Simulation summary

c-C(CHCH3)CHCHCHCH on NiSi(111) with mixed Ni/Si termination
functional: detailed balance with unit sticking on r²SCAN+rVV10//rev-vdW-DF2
remark: the same calculation in rev-vdW-DF2 missed its lab check on binding energies
log10 k_des(200 °C) in s⁻¹: -9.3
log10 k_des(300 °C) in s⁻¹: -4.4
log10 k_des(400 °C) in s⁻¹: -1.0

an O vacancy in amorphous In-Ga-Zn oxide (In:Ga:Zn = 10:1:1), 177-atom sample no. 4, Fermi level at the conduction band minimum, against ½O2
functional: HISS
remark: a learned potential made the glass; not checked against measurements; the neutral vacancy may ionise in a larger cell
formation energy at the most stable site in charge state 0: 2.93 eV

beryllium substituting for aluminum at the 180-degree domain wall on (11-20) in wurtzite AlN, armchair 180° wall, charge state -1, A = 107 Å² per defect, wall moved as a whole and held flat
functional: HSE06 on r²SCAN+rVV10 geometries
remark: not checked against measurements
domain-wall propagation barrier in the absence of the defect, at equal wall area: 2.017 eV

the aqueous cleavage of the In-O bond of In(OH)2(H2O)-OIn(OH)2(H2O) (a cluster model of In2O3) by H2O2 (keeping its O-O bond), 3 further explicit waters, etchant at 1 mol/L, a path on which the metal first binds the new group
functional: LC-ωPBE-D3(BJ)/SMD//B3LYP-D4
remark: this method missed its lab check; includes the metal's uptake of water; the metal may hold too few waters; forms with a further bridge, which can be much lower, were left out
Gibbs energy ΔG of the post-reactive complex relative to the reactants at infinite separation (25 °C): -5.1 kJ mol⁻¹

amorphous indium gallium zinc oxide with an atomic ratio of In:Ga:Zn = 2:1:2, Zn atom (with a share of the trapped electrons; neighbours O at 1.94, 1.98 and 2.21 Å; nearest metal In at 2.71 Å; 4.77 Å from the defect) at interstitial H (charge -1; as a hydroxyl; nearest metals In at 2.6 Å, Zn at 2.7 Å, In at 2.7 Å, In at 2.7 Å and In at 2.8 Å)
functional: LAK on r²SCAN geometries
remark: such values missed their lab check; a learned potential made the glass; it may ionize in a larger cell; metals trap two of the electrons, and in HSE06 such forms are almost never as stable as charge +1; includes a lasting rearrangement of the glass
⁶⁷Zn quadrupole coupling constant (C_Q): -23.9 MHz
quadrupolar asymmetry: 0.56

Pbcn-HfO2 containing 6.25 at.% Ta (cation basis) and 3.12 at.% N (anion basis), cell and ions relaxed to zero stress, single Hf30Ta2O62N2 SQS cell
functional: r²SCAN+rVV10
effective coordination number around Ta: 5.4
mean bond distance of Ta to its bonded neighbours: 1.993 angstrom
effective coordination number around Hf: 5.8
mean bond distance of Hf to its bonded neighbours: 2.082 angstrom
effective coordination number around O: 2.9
mean bond distance of O to its bonded neighbours: 2.079 angstrom

SiO2 on Si0.75Ge0.25(001) strained to Si, Si atom (bonded to 3 Si at 2.35 Å and 1 Ge at 2.38 Å; 8.9 Å into the Si0.75Ge0.25 from the interface) in a stack
functional: r²SCAN ΔSCF on HSE06 geometries
remark: atoms' shifts narrowly missed their lab check; one small model of the interface; the alloy is an ordered stand-in; the frozen core made Si's shifts 12% too large in test molecules
Si 2p core-electron binding energy shift (ΔCEBE), with the Si0.75Ge0.25 interior average set to zero: -0.01 eV

pristine TiN(100), reaction C2H3O2* → C2H3O* + O* at a full inhibitor layer of acetic acid (bound by AcOH → C2H3O2* + ½ H2; 5.6 per nm²), 1.78 nm² surface unit cell
functional: rev-vdW-DF2//r²SCAN+rVV10
remark: r2SCAN+rVV10 missed its lab check on layers' densities and losses; the products may lie far above their lowest places
reaction energy to the adsorbed products: 2.08 eV

gas-phase dissociative electron attachment e⁻ + FeCp(SiH3)(CO) → FeCp(SiH3)⁻ + CO
functional: PBE0-D3(BJ)//ωB97X-D3(BJ)
remark: not checked against measurements
thermochemical threshold at 0 K: -0.09 eV

sinoite (Si2N2O), C-for-N substitution paired with the H interstitial, charge -1, spin 1/2, about C1 symmetry, nucleus: Si with 1 O at 1.64 Å, 2 N at 1.73 to 1.74 Å and 1 C at 1.78 Å, 2.44 Å from the atom with the most spin
functional: r²SCAN on HSE06 geometries
remark: this charge is never the stable one; the isotropic part lacks core polarization
isotropic hyperfine interaction with the ²⁹Si nucleus: -3.17 MHz
anisotropic ²⁹Si hyperfine constant b (A∥ = a + 2b): -4.00 MHz

bare W(110), reaction AlMe2(OiPr) → AlMe(OiPr)* + Me* (AlMe2(OiPr) = isopropoxodimethylaluminium), 1.13 nm² cell
functional: r²SCAN+rVV10
remark: this method missed its lab check on barriers; an unconfirmed saddle
activation energy from the adsorbed state: 0.02 eV
saddle-point energy relative to the isolated reactants: -2.98 eV

reaction Ti(CH3)CpCl2* → TiCpCl2* + CH3* on Al-terminated γ-TiAl(110)
functional: rev-vdW-DF2
remark: the barrier may be far too high, as the path may not begin at the reactant's lowest pose; DFT didn't follow the whole path
stretched Ti-C bond length in the TS geometry (bond breaking): 2.21 angstrom
magnitude of the imaginary frequency at the transition state in the rigid-slab approximation: 73 cm⁻¹
net adsorbate charge at the transition state from Bader analysis: -0.99 e
ΔE_ZPE‡ for the forward reaction: 0.05 eV

gas-phase dissociative electron attachment e⁻ + isoprene → CH2CHC(CH2)2⁻ + H, parent molecule: 2-methyl-1,3-butadiene
functional: r²SCAN-D4//ωB97X-D3(BJ)
remark: not checked against measurements
thermochemical threshold at 0 K: 3.04 eV

Cu [No. 225]
functional: r2SCAN
bulk electronic density of states at EF: 0.282 states/(eV atom)

wet-etch step in which HF in water breaks the Si-Sn bond of the SiGeSn cluster model Si(OH)3-SnH3, associative attack at 1 molar etchant, with 3 more water molecules included explicitly
functional: LC-ωPBE-D3(BJ)/SMD//B3LYP-D4
remark: this method missed its lab check; the change with temperature is unreliable
log10(k_Eyring/s⁻¹) per bond at 80 °C with 1 mol/L etchant: 3.0

reaction Si(OH)3-SiH2OH + HF2⁻ (Si-Si cleavage, aqueous, Si cluster model), associative attack at 1 molar etchant, with 3 more water molecules included explicitly
functional: ωB97M-V/SMD//B3LYP-D4
remark: this method missed its lab check; the change with temperature is unreliable
Gibbs free energy of activation ΔG‡ at 80 °C for the greatest climb from the reactants or any previously reached minimum: 72.9 kJ mol⁻¹
log10(k_Eyring/s⁻¹) per bond at 80 °C with 1 mol/L etchant: 2.1

isolated neutral Cu–Zr atom pair, lowest-energy spin-unrestricted solution found
functional: scalar-relativistic r²SCAN
⟨S^2⟩ at 1.2 Å separation: 3.77
⟨S^2⟩ at 1.3 Å separation: 3.77
⟨S^2⟩ at 1.4 Å separation: 3.77
⟨S^2⟩ at 1.5 Å separation: 3.77
⟨S^2⟩ at 1.6 Å separation: 3.77
⟨S^2⟩ at 1.8 Å separation: 3.77

CoSi2 [Fm-3m], (110) surface
functional: RPBE//rev-vdW-DF2
remark: not checked against measurements
γ_surf: 1.52 J m⁻²

isolated neutral Br–Ag atom pair, zero of energy at infinitely separated atoms, lowest electronic state obtained
functional: scalar-relativistic ωB97M-V
remark: not checked against measurements
interaction energy ΔE_int at 0.7 Å: 800.2 eV
interaction energy ΔE_int at 0.8 Å: 492.8 eV
interaction energy ΔE_int at 0.9 Å: 301.2 eV
interaction energy ΔE_int at 1 Å: 183.9 eV
interaction energy ΔE_int at 1.1 Å: 113.8 eV
interaction energy ΔE_int at 1.2 Å: 71.43 eV

surface-bound HCl on silicon-terminated C54-TiSi2(111)
functional: r²SCAN+rVV10//rev-vdW-DF2
remark: the same calculation in rev-vdW-DF2 missed its lab check on binding energies
G_ads (harmonic), 10 Pa, 200 °C: 0.73 eV
G_ads (harmonic), 10 Pa, 300 °C: 0.92 eV
G_ads (harmonic), 10 Pa, 400 °C: 1.10 eV

the gas-phase reaction Si(CH3)3(OC(CF3)(CHC(CF3)(O))) → Si(CH3)(OC(CF3)(CHC(CF3)(O))) + C2H6
functional: ωB97M(2)//PBE0-D3(BJ)
remark: not checked against measurements; a ground state's spin is unsure
ΔrH(298 K): 174.8 kJ mol⁻¹

bare cobalt(0001), reaction Ru(tmm)(CO)3 → C7H5O3Ru* + H* (by C-H scission; Ru(tmm)(CO)3 = tricarbonyl(trimethylenemethane)ruthenium) at a full inhibitor layer of acetic acid (bound by AcOH → C2H3O2* + ½ H2; 6.8 per nm²), in-plane cell area 1.47 nm², pressure of the gas 10 Pa
functional: transition-state theory on rev-vdW-DF2//r²SCAN+rVV10
remark: not checked against measurements; an unconfirmed saddle; the inhibitors move aside, over an unknown barrier; with estimated vibrations
log10 of the forward rate constant from the adsorbed state (s⁻¹) at 250 °C: -14.6

wurtzite AlN [P63mc], Sc on Al's site, charge 0, atom: N with 3 Al at 1.86 to 1.88 Å and 1 Sc at 2.04 Å, 2.0 Å from the defect
functional: r²SCAN ΔSCF
remark: such values missed their lab check
binding-energy shift of the N 1s photoemission peak from its position in the defect-free material: -0.39 eV
initial-state component of the nitrogen 1s XPS chemical shift, referenced to the defect-free host: -0.26 eV
final-state contribution to the N 1s core-level shift relative to the perfect crystal: -0.13 eV

4H-SiC, C-on-Si antisite defect paired with a Mg-for-Si substitution, 4H polytype, charge 0, C1 but nearly Cs symmetry, atom: the defect's C, with 3 C as neighbours
functional: r2SCAN
remark: the ground state's spin is unsure
on-site IFC along the stiffest principal axis (rest of the lattice fixed): 42.6 eV/Å²
middle eigenvalue of the on-site force-constant matrix with all other atoms held fixed: 28.1 eV/Å²
on-site force constant along the softest direction (all other atoms fixed): 16.5 eV/Å²

amorphous indium gallium zinc oxide with an atomic ratio of In:Ga:Zn = 2:1:1, O atom (neighbours Ga at 1.82 Å (which has 4 O), Zn at 2.02 Å (5 O), In at 2.14 Å (6 O); 2.63 Å from the defect) at an O vacancy holding one H (charge -1; as H on metal; the missing O was bonded to 1 In, 1 Ga and 1 Zn; nearest metals Zn at 1.9 Å, In at 2.2 Å, Ga at 2.4 Å, Ga at 3.0 Å and Ga at 3.4 Å)
functional: LAK on r²SCAN geometries
remark: such values missed their lab check; a learned potential made the glass; metals trap two of the electrons, and in HSE06 such forms are almost never as stable as charge +1; includes a lasting rearrangement of the glass
¹⁷O quadrupolar coupling constant C_Q: 4.48 MHz
quadrupolar asymmetry: 0.84

Mn substituting for Ni at the Σ3 (112)[1-10] symmetric tilt grain boundary in NiAl with the CsCl structure, solute replacing Ni at 1.3 Å from the GB plane, coverage of 1 atom per 0.80 nm²
functional: r2SCAN
remark: not checked against measurements
ΔE_seg from a substitutional site in bulk NiAl (negative = attractive): -0.26 eV

first transition state in the aqueous cleavage of the Hf-N bond of Hf(NH2)3-NHHf(NH2)3 (a cluster model of a nitrogen-rich nitride of Hf) by H3PO4, 3 further explicit waters, etchant at 1 mol/L, a path on which the metal first binds the new group; at this point: Hf-O forms
functional: ωB97M-V/SMD//B3LYP-D4
Wiberg bond order (WBO) of the hafnium–nitrogen bond to the leaving group: 0.87
IAO atomic charge at the Hf centre: 1.58 e
partial charge on the leaving nitrogen from intrinsic atomic orbital analysis: -1.04 e
Wiberg index of the developing Hf···O bond: 0.04

reaction Ru(EtCp)(dmpd)* → Ru(EtCp)* + dmpd* on Ru(0001) precovered with 1.3 (EtCp) per nm², 1.59 nm² cell, dmpd: 2,4-dimethylpentadienyl
functional: harmonic transition-state theory on RPBE//rev-vdW-DF2
remark: only an estimate, as no saddle converged; may be too fast, as any rise to the separated fragments isn't counted; the reactant is unbound in this method, so this means little
lg(k_fwd/s⁻¹) at 200 °C: -11.9
lg(k_fwd/s⁻¹) at 300 °C: -7.4
lg(k_fwd/s⁻¹) at 400 °C: -4.2

reaction Hacac* → acac* + H* on Al/Ir-terminated IrAl(110), Hacac: acetylacetone (enol), acac: acetylacetonate
functional: r²SCAN+rVV10//rev-vdW-DF2
remark: not checked against measurements
energy of reaction with all species adsorbed separately: -0.62 eV

isolated slab with 6 metal-atom layers built from bulk P21/c HfO2 in the (010) orientation, after adsorption of 4 H2O per 26 Å² on each of the two surfaces
functional: one-shot HSE06 on r²SCAN+rVV10 orbitals and geometries
remark: not checked against measurements
energy with respect to the bulk monoclinic (P21/c) phase and isolated H2O at 0 K: -216.6 meV per cation

bare molybdenum(110), reaction AlEt3 → AlEt2* + Et* (AlEt3 = triethylaluminium) at a full inhibitor layer of (dimethylamino)trimethylsilane (bound by SiMe3(NMe2) → SiC5H14N* + ½ H2; 2.0 per nm²), 1.54 nm² surface unit cell
functional: optB88-vdW//r²SCAN+rVV10
remark: not checked against measurements; the inhibitors move aside, over an unknown barrier
saddle-point energy relative to the isolated reactants: -0.86 eV
activation energy from the adsorbed state: 0.19 eV
shift of the transition-state energy by the inhibitor, inhibited less uninhibited surface, each at its best site: 1.20 eV
ΔE_rxn (separated reactants → adsorbed products): -1.69 eV

Ge(OSiH3)2(SiH3)-SiH3 + HF2⁻(aq) (Ge–Si cleavage, cluster model of SiGe under native oxide), associative attack at 1 molar etchant, with 3 more water molecules included explicitly
functional: ωB97M-V/SMD//B3LYP-D4
remark: this method missed its lab check; no saddle was found, so a constrained structure stands in for it
electronic energy change from the separated reactants to the first transition state (forming the Ge-F bond): -17.1 kJ mol⁻¹
TS2 electronic energy (Ge-Si bond breaks, vs. free reactants): 81.6 kJ mol⁻¹
electronic energy of the third transition state relative to the separated reactants (Ge-F forms and 2 H transfers): 75.1 kJ/mol